Sn4S5SeTe2 [#6], arsenic substitutional on sulfur (As_S) (site 5 of 5), sublattice concentration 1/10 | r2SCAN+SOC | DOS within ~0.4 eV of EF: 0.195 states/eV per atom